Computed values

Sn3GeTe4 (P2/c), uniaxial strain ε = +1.5% along [001] / GGA-PBEsol / mean atomic volume: 29.7 Å^3/atom
CrTl (Fd-3m) / GGA-PBEsol / E_f: 0.81 eV/atom
HfZrB (P2/m), under biaxial strain of -1.6% in the (001) plane / r²SCAN / mean atomic volume: 16.2 Å^3/atom
Cd2SbCl (R3m) / GGA-PBEsol (remark: without LO-TO splitting) / top zone-centre optical mode: 180 cm⁻¹
Zr2Ti2Ru3N7 (R3m), under biaxial strain of -1% in the (0001) plane / GGA-PBEsol / calculated band gap: 0.00 eV
K2CdSnI6 (R3), under biaxial strain of -1% in the (0001) plane / r2SCANh / calculated min. direct gap: 2.453 eV
Pb2CdNSb (P4/mmm) / r²SCAN (remark: doubtful) / c-axis lattice parameter: 4.312 Å / mean distance d_avg of the 2 nearest atoms from the Cd site: 2.156 Å
Mg2Cd2ZnTe5 (Imm2) / r²SCAN / calculated band gap: 1.85 eV
Hf2Nb2B3 (C2/m) / GGA-PBEsol / E_f: -0.43 eV/atom
HfIr (P4/mmm), in the unit cell of NbIr / HSE06 / calculated band gap: 0.00 eV
MnFe (Cmmm), under biaxial strain of +2.4% in the (010) plane / HSE12s (remark: doubtful: the run may have ended in a false, metastable or unconverged electronic or spin state) / near-Fermi-level density of states (DOS, window half-width ≈ 0.2 eV): 0.411 states/eV per atom / spin polarization ratio near the Fermi energy: -52.87 % / maximum local spin moment: 3.696 μ_B
Ti2SiGe (C2/m), +1% equibiaxial strain in (100), other strain components zero / WC / near-Fermi-level density of states (DOS, window half-width ≈ 0.2 eV): 0.582 states/eV per atom
Pt2AgCu3 (P4/mmm) / r²SCAN / lattice parameter a: 2.783 Å / c-axis lattice parameter: 10.64 Å / ρ: 13.88 g/cm3 / avg. NN distance rNN: 2.631 Å
C10H16N4O4 (P21/c), at 3 GPa / PET-OMat-S+D3(BJ) (machine-learned potential) / lowest ω_opt(Γ) (< 0 if imaginary): 18.31 cm⁻¹
Nb2Co2SiGe (P-4m2), +2.4% uniaxial strain along [001] / MACE-MPA-0 (machine-learned potential) / strain energy per atom: 5.375 meV atom⁻¹ / uniaxial stress σ (positive in tension): 4.586 GPa
Ti2Ag (Fmmm) / GGA-PBEsol / mean atomic volume: 16.6 Å^3/atom
Al2SSeTe (Cm) / HSE06 / calculated band gap: 2.20 eV
La2MnO4 (I4/mmm) / GGA-PBEsol / mean atomic volume: 13.2 Å^3/atom
La2RhPt3Sn4 (P-4m2), P = 4 GPa / PET-OMat-S (machine-learned potential) / mean atomic volume: 22.0 Å^3/atom
Sr2RhZn (P21/m) / TM (remark: doubtful: it includes the strain energy of another functional's geometry) / E_f: -0.18 eV/atom
Al4GaN5 (I-4) / r²SCAN (remark: doubtful) / me*: 0.38 m0
SnO2 (tin dioxide) (Pbca) / HSE06 (remark: doubtful: it includes the strain energy of another functional's geometry) / E_f: -1.68 eV/atom; vs measured: SnO2 (tetragonal, P42/mnm): formation enthalpy -577.6 kJ/mol (298.15 K)
VW2Si6 (Immm), P = 16 GPa / LAK / near-Fermi-level density of states (DOS, window half-width ≈ 0.2 eV): 0.258 states/eV per atom
W2Mo (Cmcm), under biaxial strain of +0.8% in the (001) plane / r²SCAN / mean atomic volume: 16.0 Å^3/atom